Computed values

Compound & System & Method & Remark & Result \\
\hline
aluminum impurity at the CSL Σ5 (210)[001] symmetric tilt boundary in fcc rhodium & most stable solute configuration, Γ = 1/0.81 atoms/nm² & r²SCAN & - & shortest Al-Rh distance from the solute 2.36 Å; Bader charge of the Al solute 2.07 e; Voronoi volume of the Al solute 14.1 Å³ \\
amorphous InGaZnO4 & O atom (bonded to 2 In, 1 Ga and 1 Zn; 3.55 Å from the defect) at interstitial H (charge -1; as H on metal; nearest metals Ga at 1.6 Å, Zn at 1.8 Å, Ga at 2.9 Å, In at 3.0 Å and Ga at 3.2 Å) & LAK on r2SCAN geometries & such values missed their lab check; a learned potential made the glass; usually not the lowest form at this charge & quadrupole coupling C_Q of ¹⁷O -4.01 MHz \\
zincblende BN & Y$_\text{B}$ & HSE06 & - & highest stable charge 1 e; lowest stable charge 0.00 e \\
SiHF adsorbed on Si-terminated C54-TiSi2(111) precovered with 17.6 Si per nm² & 1.36 nm² cell & rev-vdW-DF2 & the surface itself rearranges; the layer rearranges into a lower form than its reference; the layer has a lower arrangement that the search missed; the search may have missed a lower arrangement of the layer & shortest bond from adsorbate Si to surface Si 2.36 Å; F-Si bond length within the adsorbate 1.62 Å; Si-H bond length within the adsorbate 1.50 Å \\
magnesium- and titanium-codoped wurtzite Al$_{0.75}$Sc$_{0.25}$N, with 8.33% and 8.33% of cation sites occupied, respectively & unstressed single-domain crystal, disorder represented by a single Al$_{28}$Sc$_{12}$Ti$_{4}$Mg$_{4}$N$_{48}$ quasirandom cell & r2SCAN+rVV10 & not checked against measurements & piezoelectric constant e33 2.57 C/m²; piezoelectric constant e31 -0.69 C/m²; piezoelectric constant e15 -0.22 C/m²; piezoelectric constant e31,f of a clamped film -2.40 C/m² \\
amorphous SiO$_{2}$ structure of typical density obtained via bond-switching moves & reaction Si-O + HF → Si-F + H-O of one molecule with one Si-O bond, one scissile bond of 1.64 Å selected for a low-lying transition state, with 4 O around the target Si and 2 Si around the leaving O, whose other bond is at 129° to it & rev-vdW-DF2 on r2SCAN+rVV10 geometries & not checked against measurements; the glass is a bond-switching model & energy of the molecule beside the bond before it reacts (relative to the free gas and the empty glass) -0.50 eV \\
2H-MoSe$_{2}$ & C$_\text{Se}$ & DD-RSH-CAM & - & transition level above valence band (0/-1) 0.83 eV; transition level below conduction band (0/-1) 0.55 eV \\
bare m-HfO$_{2}$($\bar{1}$11) surface & Cl atom (bonded to 2 Hf of the surface) of reacted Si2Cl6 (split into Cl4Si2 (on Hf and O) and 2 × Cl (on Hf)), at a coverage of 0.76/nm² & HSE06 ΔSCF on r2SCAN+rVV10 geometries & its lab check passed, but had no case like this; other products may be lower & core-level Cl 2p3/2 binding energy (from the vacuum level of the adsorbate-free surface, calibrated to one measured line) 203.46 eV \\
EtCOOH adsorbed on hydroxylated α-Al2O3(0001), with 15.3 bridging OH per nm² & adsorbed without dissociation, 0.73/nm² & r2SCAN+rVV10 & not checked against measurements & adsorption energy (negative if bound) -1.04 eV \\
aqueous cleavage of the Ge-S bond of Ge(OH)3-SGeH3 (a cluster model of sulfur-passivated germanium) by HCl & microsolvated by 3 additional H2O, c(preassociated etchant) = 1 mol/L, associative path & ωB97M-V/C-PCM//B3LYP-D4 & this method missed its lab check & Gibbs energy barrier at 25 °C (largest rise from the reactants or any minimum reached first) 64.2 kJ/mol; log10 of the Eyring rate per bond in s⁻¹ (25 °C, 1 mol/L of preassociated etchant) 1.5 \\
neutral Ga atom interacting with a neutral Cs atom in vacuum & lowest potential curve found, separated-atom asymptote set to zero & scalar-relativistic CCSD(T) & not checked against measurements & interaction energy (0.45 Å apart) 3358.3 eV; interaction energy (0.5 Å apart) 2422.7 eV; interaction energy (0.6 Å apart) 1363.3 eV; interaction energy (0.7 Å apart) 815.0 eV; interaction energy (0.8 Å apart) 495.1 eV; interaction energy (0.9 Å apart) 304.2 eV \\
GaN & Zr$_\text{Ga}$, charge +1, atom: N with 4 Ga at 1.96 to 1.99 Å, 3.1 Å from the defect & HSE06 ΔSCF on r2SCAN geometries & such values missed their lab check & core-level N 1s binding-energy shift (relative to the perfect crystal) 0.53 eV \\
N substituting for O at the 180° domain wall on (010) in ferroelectric orthorhombic (Pca2_1) HfO$_{2}$ & with the tetragonal pattern kept and the polar layers in register, at -1% biaxial strain across the polar axis, charge -1, defect at (0.25, 0.75, 0.25) of the non-polar parent's cell, 3-fold O site, one defect per 53 Å² of wall & r2SCAN on r2SCAN+rVV10 geometries & not checked against measurements; uncorrected for its images' field, which can attract the wall & size of its energy difference between the two domains 0.001 eV \\
clean copper (100) surface & ordered monolayer of the carboxylic acid C11H5F17O2 (R-COOH → RCOO* + ½ H2, R = 1H,1H,2H,2H-perfluorodecyl), grafting density 2.63 molecules/nm², 1 per simulation cell & optB88-vdW on rev-vdW-DF2 geometries & not checked against measurements & reaction energy per molecule (from the uncoated surface and the gas, negative if favourable) -2.11 eV \\
the reaction CF2CO* → CFCO* + F* on Ru(0001) & - & rev-vdW-DF2 & not checked against measurements & reaction energy (each species adsorbed separately) -0.73 eV \\
the gas-phase reaction SiMe(NMe2)3 + H2O → SiMe(NMe2)2(OH) + HNMe2 & - & r2SCAN-D4//PBE0-D3(BJ) & not checked against measurements; the barrier from the reactants' complex may be much higher & activation enthalpy at 298 K (one step, from separated reactants) 80.4 kJ/mol \\
amorphous Si$_{3}$N$_{4}$ with surface densities of 4.3 NH$_{2}$ and 4.3 NH per nm² & reaction C2F3O2* + H2O → CF3COOH + OH* at a full inhibitor layer of CF3COOH (bound by CF3COOH + NH2* → C2O2F3* + NH3; 3.4 per nm²), 1.16 nm² periodic slab model & r2SCAN+rVV10 & this method missed its lab check on layers' densities and losses; a higher saddle may lie on the way; its edge-sharing tetrahedra may be unusually reactive; one patch of a glass that a learned potential made; the slab has a lower form & activation barrier (from the adsorbed state) 0.69 eV; transition-state energy (relative to the separated reactants) 0.08 eV \\
gas-phase dissociative ionization e⁻ + MnCp2 → MnCp⁺ + Cp + 2 e⁻ & - & PBE0-D3(BJ)//ωB97X-D3(BJ) & not checked against measurements; a ground state's spin is unsure & thermochemical threshold energy at 0 K 9.22 eV \\
neutral Ti atom interacting with a neutral La atom in vacuum & lowest potential curve found, separated-atom asymptote set to zero & scalar-relativistic r2SCAN & not checked against measurements & interaction energy (0.3 Å apart) 7829.8 eV; interaction energy (0.35 Å apart) 5287.5 eV; interaction energy (0.4 Å apart) 3730.2 eV; interaction energy (0.45 Å apart) 2703.5 eV; interaction energy (0.5 Å apart) 1960.2 eV; interaction energy (0.6 Å apart) 1060.4 eV \\
adsorbed SiI$_{4}$ on Si-terminated TaSi$_{2}$(10$\bar{1}$2) & - & detailed balance with unit sticking on r2SCAN+rVV10//rev-vdW-DF2 & the same calculation in rev-vdW-DF2 missed its lab check on binding energies; some starts fell apart, so it may be short-lived & log10 of the desorption rate constant in s⁻¹ (200 °C) 9.5; log10 of the desorption rate constant in s⁻¹ (300 °C) 10.7; log10 of the desorption rate constant in s⁻¹ (400 °C) 11.5 \\
wurtzite-type GaN with indium substituted on 8.33% of the cation sites & (0001) film, +2% epitaxial strain, one Ga$_{44}$In$_{4}$N$_{48}$ SQS supercell, single-domain state & r²SCAN & not checked against measurements & elastic constant C11 311 GPa; elastic constant C12 101 GPa; elastic constant C13 87 GPa; elastic constant C33 338 GPa; elastic constant C44 95 GPa \\
HF$_{2}$⁻-mediated Ge–Si bond scission in the SiGe model cluster GeH(GeH$_{3}$)(SiH$_{3}$)-SiH$_{3}$ in water & direct mechanism with no adduct intermediate, 3 additional explicit waters, etchant concentration 1 mol/L & PBE0-D3(BJ)/SMD//B3LYP-D4 & this method missed its lab check; ωB97M-V's barriers for Ge and SiGe are far above those from measured etch rates & Gibbs energy barrier at 25 °C (largest rise from the reactants or any minimum reached first) 179.5 kJ/mol; log10 of the Eyring rate per bond in s⁻¹ (25 °C, 1 mol/L of etchant) -18.7 \\
ZnF$_{2}$ (110) with one ZnF$_{2}$ unit added & reaction Zn* + 2 F* + 2 Sn(acac)2(g) → Zn(acac)2(g) + 2 SnF(acac)(g) at the added Zn atom (originally bonded to 5 F), in-plane supercell area: 1.65 nm2 & RPBE//r2SCAN+rVV10 & r2SCAN+rVV10 missed its lab check on which materials etch & overall reaction energy per atom removed -0.94 eV \\
H at the Σ5 (210)[001] symmetric tilt grain boundary in fcc Ir & interstitial, 3.03 solute atoms per nm² & PBEsol+SOC + Landauer transport & the same calculation in r2SCAN missed its lab check on pure metals' clean boundaries & specific resistance added to the clean boundary's -0.014 fΩ m²; specific resistance 0.484 fΩ m²; mean electron reflection probability 48.7 %; Landauer conductance per area 1.004 ×10¹⁵ S/m² \\